Zn<sub>4</sub>GaSi (space group No. 47)
functional: PBEsol
theoretical band gap E<sub>g</sub>: 0.00 eV

ZrTiS4 (space group P2/m)
functional: HSE06+D3(BJ)
theoretical band gap E<sub>g</sub>: 0.72 eV

ScInO<sub>3</sub> (space group No. 33)
functional: RS-DDH
theoretical band gap E<sub>g</sub>: 4.77 eV

Ti3MoRu2 (space group Cmmm)
functional: PBEsol
theoretical band gap E<sub>g</sub>: 0.00 eV

Ti<sub>3</sub>Mn<sub>2</sub>Fe (space group No. 123), biaxial ε<sub>∥</sub> = -1.5%, (001) plane
functional: r²SCAN
remark: doubtful
theoretical band gap E<sub>g</sub>: 0.00 eV

VTiSiC<sub>3</sub> (space group No. 156), +1.2% shear, axes [11-20] and [1-100]
functional: r²SCAN
theoretical band gap E<sub>g</sub>: 0.00 eV

Ba4Cu2AsP (space group P2/m)
functional: HISS
theoretical band gap E<sub>g</sub>: 1.32 eV

K<sub>2</sub>Au<sub>2</sub>ICl<sub>3</sub> (space group No. 8)
functional: HSE06
theoretical band gap E<sub>g</sub>: 4.34 eV

ordered Mg<sub>0.5</sub>Cd<sub>1.5</sub>Pd (space group No. 191), keeping the MgPd<sub>2</sub>Zn<sub>3</sub> lattice
functional: HSE06
theoretical band gap E<sub>g</sub>: 0.00 eV

CsAgS (space group No. 129)
functional: HSE06
theoretical band gap E<sub>g</sub>: 1.82 eV

ScCu<sub>5</sub> (space group No. 191)
functional: HSE06
theoretical band gap E<sub>g</sub>: 0.00 eV

Zn<sub>2</sub>Si<sub>2</sub>PAs<sub>3</sub> (space group No. 5), biaxial ε<sub>∥</sub> = +3%, (001) plane
functional: GW (G0W0 from r2SCAN)
theoretical band gap E<sub>g</sub>: 1.58 eV

MnP<sub>2</sub> (manganese diphosphide) (space group No. 191)
functional: vdW-DF
remark: not the ground state
theoretical band gap E<sub>g</sub>: 0.00 eV

CdHfAs2 (space group R-3m), on the lattice of MgHfAs2
functional: PBEsol
theoretical band gap E<sub>g</sub>: 0.00 eV

Ba<sub>2</sub>RhVO<sub>6</sub> (space group No. 225), keeping the Ba<sub>2</sub>RhTaO<sub>6</sub> lattice
functional: HSE06
theoretical band gap E<sub>g</sub>: 1.54 eV

Rb<sub>2</sub>AuCuSe<sub>2</sub> (space group No. 12)
functional: MGGAC
theoretical band gap E<sub>g</sub>: 1.93 eV